Simulation summary

Crystal	Space group	Method	Volume [Å³/atom]
orthorhombic YBi2NpO8	Cmmm, no. 65	DFT-r2SCAN	15.9
monoclinic Na2InUCl8	P2/m, no. 10	r2SCAN+U	27.6